Computed values

LAK on r2SCAN geometries predicts that a Ga atom (bonded to 6 O; to 5 O without the defect; 3.91 Å from the defect) at an O vacancy (charge +2; the missing O was bonded to 4 Zn; nearest metals Zn at 2.3 Å, Zn at 2.5 Å, Zn at 2.7 Å, Zn at 2.7 Å and Ga at 3.3 Å) in amorphous GaZnO_x (Ga/Zn = 1/1) (remark: such values missed their lab check; a learned potential made the glass) has a C_Q(⁷¹Ga) of -27.2 MHz.